First-principles data

With HSE06, we obtain for a MgPd₅Ag₄(101) slab (P4/mmm, No. 123) (6.2-Å-thick slab) (remark: doubtful: it includes the strain energy of another functional's geometry) a surface energy of 1.29 J/m². With HSE06, we obtain for a Sc₂ZrCoCu₂Al₃(010) slab (Amm2, No. 38) (5.7-Å-thick slab) a calculated band gap of 0.00 eV.